{"compound": "the reaction Ru(MeCp)* + O* → Ru* + cyclo[C(CH3)(O)CHCHCHCH]* on Ru(0001)", "method": "rev-vdW-DF2", "remark": "this method puts whole depositions too far uphill", "reaction energy at infinite separation of the adsorbed species [eV]": 1.44}